| formula | case | theory | remark | result |
|---|---|---|---|---|
| amorphous SiO2 with 4.1 OH/nm² | reaction O-H* + MoO2Cl2 → O-MoO2Cl* + HCl at a full inhibitor layer of pivalic acid (bound by tBuCOOH + OH* → C5H9O2* + H2O; 2.8 per nm²), 1.45 nm² surface unit cell, gas-phase pressure of 10 Pa | transition-state theory on rev-vdW-DF2//r²SCAN+rVV10 | not checked against measurements; one patch of a glass that a learned potential made; the slab has a lower form; with estimated vibrations | Arrhenius activation energy of the reaction from the adsorbed state (400 °C) 0.74 eV; log10 of the rate constant of the reaction from the adsorbed state in s⁻¹ (400 °C) 7.7; log10 of the reverse rate constant in s⁻¹ (400 °C) 11.4; log10 of the reaction probability per collision (400 °C) -6.5 |
| O vacancy near the amorphous ZrO2/amorphous Al2O3 interface | a-Al2O3 side, 0.1 Å from interface 1, local coordination 1 Al + 2 Zr | DFT-r2SCAN | one site in one model; one charge is only metastable; the glass itself may hold the carrier; the defect moves or rebonds away from this site; the same calculation in HSE06 missed its lab check | transition level above valence band of amorphous ZrO2 (+1/-1) 4.21 eV |